We ran DFT-LDA on As3Bi2Cl3Sc2 (space group C2/m, no. 12) and found that its density of states within about 0.2 eV of the Fermi energy is 0.146 states/eV per atom.
We ran GGA-PBE on ordered Ir2Si0.5Ge0.5 (space group P-6m2, no. 187) (remark: doubtful: it includes the strain energy of another functional's geometry) and found that its formation energy per atom is -0.1 eV/atom.